Simulation summary

the study of doping limits (r²SCAN, against HSE06's band edges) predicts that MgZrN2 in R-3m has a VBM-referenced Fermi energy at the hole-doping limit of 1.39 eV and an n-type Fermi-level pinning position below the conduction band edge of -0.19 eV.
r²SCAN+rVV10 predicts that the (01-18) surface of CdGaSbS in R3m has a surface formation energy of 0.61 J/m^2.